DFT results

When Sb substituting for Ge (site 1 of 5) in Si₆CGe₅ in #156 (substitution level 1/15) is calculated with DFT-PBE, the unit cell dimension a is 3.860 Å, the c is 18.87 Å, the mean dopant-site bond length (CN = 4) is 2.571 Å and the relative change in mean atomic volume is 1.551 %. We ran PET-OMAD-S (machine-learned potential) on a neutral Te vacancy (6-fold site) in PbGe2SeTe2 in P3m1 (24-atom cell, from the pure elements) and found that its energy of formation is 2.1 eV.